formula; space group; theory; E_form [eV/atom]; experiment
Zr5Sb4; P6_3/mcm; r²SCAN; -0.78; -
La3PdIn; Pm-3m; r²SCAN; -0.36; -
Nd2Fe15Al2; R-3m; r²SCAN; 0.01; -
La3SnI3; I4_132; r2SCAN+rVV10; -1.42; -
La3RuIn; P6_3/mmc; GGA-PBEsol; -0.39; -
YMgAu; P-62m; r²SCAN; -0.74; -
LiBC4N4; P-43m; HSE; 0.01; -
AgNbF6; P42/mcm; r2SCAN+rVV10; -2.87; -
Li3TaO4; P2/c; HSE; -2.58; -
monoclinic Cu2GeS3; -; r2SCAN+rVV10; -0.41; formation enthalpy -226 kJ/mol, or -0.39 eV/atom (298 K, EMF)
Ca3Al2N4; C2/c; r²SCAN; -1.33; -
Ce3Ta2N6; I4/mmm; r²SCAN; -1.62; -
Ra2CuTeO6; I4/mmm; HSE; -1.74; -
V3AsN; Cmcm; GGA-PBEsol; -0.88; -
ZnIn2SiN4; I-42m; r²SCAN; -0.47; -
ScVO3; Ibca; HSE; -3.25; -
thortveitite-type Co2P2O7; -; r2SCAN+U+rVV10; -2.10; -
Mg4PtCu; I422; r²SCAN; -0.43; -
La3BeCrS7; P6_3; r²SCAN; -1.98; -
Y3MnO7; Amm2; r²SCAN; -3.17; -
HfTiRu2; Fm-3m; r²SCAN; -0.82; -
Mn2VGe; I4/mmm; r²SCAN; -0.25; -
FeNi4Zn3; P4/mmm; r²SCAN; -0.20; -
scheelite-type BaWO4; -; HSE; -2.69; formation enthalpy -402 kcal/mol (298 K)